Computed values

W3GeSi5 (space group Fmm2), As substituting for Si (next to 3 Ge, 2 Si and 5 W), 1 in 15 | PBEsol | density of states within about 0.4 eV of the Fermi level: 0.182 states/eV per atom
TaSTe (space group I-4m2), neutral tantalum vacancy defect, 24-atom cell | LDA (remark: doubtful) | density of states within about 0.4 eV of the Fermi level: 0.466 states/eV per atom
W2PtAl5 (space group P4/mmm) | r2SCAN+rVV10 (remark: doubtful: the average over energy may be far from the value at the Fermi level itself, and can even change the other way) | density of states within about 0.4 eV of the Fermi level: 0.419 states/eV per atom
Si2CGe (space group P3m1) | PBEsol | density of states within about 0.4 eV of the Fermi level: 0.147 states/eV per atom
TiNbAl6 (space group C2/m), neutral hydrogen in an interstitial position, 24-atom cell | LDA | density of states within about 0.4 eV of the Fermi level: 0.259 states/eV per atom
HfTaSi4 (space group F222) | PBEsol | density of states within about 0.4 eV of the Fermi level: 0.244 states/eV per atom
MoB4 (space group Immm), neutral hydrogen in an interstitial position, 40-atom cell | PBE | density of states within about 0.4 eV of the Fermi level: 0.110 states/eV per atom
CoNi4Si10 (space group Immm), neutral silicon vacancy defect (next to 4 Ni), 30-atom cell | r2SCAN | density of states within about 0.4 eV of the Fermi level: 0.213 states/eV per atom
PbSiGe2 (space group R3m), neutral lead vacancy defect, 28-atom cell | PBEsol | density of states within about 0.4 eV of the Fermi level: 0.271 states/eV per atom
WAl5 (space group P6322), substitutional indium on the aluminum site (site 2 of 3), 1 in 30 | revTPSS | density of states within about 0.4 eV of the Fermi level: 0.187 states/eV per atom
MoSeTe (space group Pm), substitutional antimony on the tellurium site (site 3 of 4), 25% Sb | optB88-vdW | density of states within about 0.4 eV of the Fermi level: 0.449 states/eV per atom
TiOHCl (space group Pmm2), S substituting for Cl, 25% S | PBEsol | density of states within about 0.4 eV of the Fermi level: 0.403 states/eV per atom | spin polarisation near the Fermi level: 21.05 % | net spin moment of the cell: 4.79 μB | largest spin moment on one atom: 0.905 μB